First-principles data

| crystal | space group | system | method | remark | result |
|---|---|---|---|---|---|
| ZnMg5O6 | Cm | - | r²SCAN | - | orientationally averaged effective hole mass (harmonic average) 2.548 m0 |
| GeSiS4 | I-4 | - | LDA (VWN) | - | orientationally averaged effective hole mass (harmonic average) 1.233 m0 |
| MgZnO2 | Pm | - | GGA-PBEsol | - | orientationally averaged effective hole mass (harmonic average) 0.900 m0 |
| HfZrBa2O6 | P4/mmm | - | RPBE | doubtful | orientationally averaged effective hole mass (harmonic average) 1.262 m0 |
| Ti3HfO8 | Cmmm | biaxial ε_∥ = +1.5%, (100) plane | PBE+U | - | orientationally averaged effective hole mass (harmonic average) 2.061 m0 |
| GeSi2N4 | Pm | under uniaxial strain of +1.6% in the [001] direction, other dimensions fixed | GGA-PBEsol | - | orientationally averaged effective hole mass (harmonic average) 1.206 m0; longitudinal stress in uniaxial tension (+) or compression (−) 5.758 GPa |
| β-quartz germanium oxide | - | at 8 gigapascals | GGA-PBE | doubtful | orientationally averaged effective hole mass (harmonic average) 2.627 m0 |
| Sc4ZnMgO8 | F-43m | - | GGA-PBE | - | orientationally averaged effective hole mass (harmonic average) 1.095 m0 |
| Sr2HfTiO6 | Amm2 | - | r²SCAN | doubtful | orientationally averaged effective hole mass (harmonic average) 1.405 m0 |
| GeSiO4 | F-43m | - | GGA-PBE | doubtful | orientationally averaged effective hole mass (harmonic average) 1.736 m0 |
| Li4RbCsCl6 | C2/m | - | GGA-PBEsol | - | orientationally averaged effective hole mass (harmonic average) 1.138 m0 |
| BiSb3S6 | R3m | - | PBE+D3(BJ) | doubtful: the gap is so narrow that the bands may be inverted | orientationally averaged effective hole mass (harmonic average) 0.300 m0 |
| AlGa2ScO6 | Cm | biaxial ε_∥ = +0.75%, (100) plane | LAK | doubtful | orientationally averaged effective hole mass (harmonic average) 2.487 m0 |
| fluorite lead difluoride | - | at 2.5 gigapascals | DFT-LDA | doubtful | orientationally averaged effective hole mass (harmonic average) 4.523 m0 |
| TiGeSi4N8 | Pm | - | GGA-PBE | - | orientationally averaged effective hole mass (harmonic average) 1.053 m0 |
| AlCuLa4O8 | C2/m | - | revPBE+D3(BJ) | doubtful | orientationally averaged effective hole mass (harmonic average) 3.257 m0 |